| Compound | Case | Theory | Remark | Energy change on moving the solute from a substitutional site in bulk Rh to the free-surface site where cleavage leaves it [eV] |
|---|---|---|---|---|
| phosphorus impurity at the CSL Σ9 (114)[11̄0] symmetric tilt boundary in fcc rhodium | area per solute atom of 1.23 nm² | DFT-r2SCAN | not checked against measurements; the host has moments that may be an artifact; the fracture surfaces are metastable | -1.73 |